First-principles data

At the r²SCAN+rVV10 level, Sc₃Rb₃Te₂Se₄ (P3̄m1, no. 164) shows a mass per unit volume of 4.55 g/cm³, a decomposition energy (negative if stable) of 18 meV per atom and a crystal binding energy relative to isolated atoms of 4.28 eV atom⁻¹.